DFT results

We ran scalar-relativistic r2SCAN on an isolated pair of neutral La and Re atoms (lowest electronic state found, classical scattering by the repulsive part of the potential, La striking Re at rest, by laboratory energy) (remark: not checked against measurements) and found that its nuclear stopping cross-section S_n(E) at E = 175 eV is 459 eV Å², its nuclear stopping cross-section S_n(E) at E = 524 eV is 944 eV Å², its nuclear stopping cross-section S_n(E) at E = 1746 eV is 1870 eV Å² and its nuclear stopping cross-section S_n(E) at E = 5238 eV is 3180 eV Å².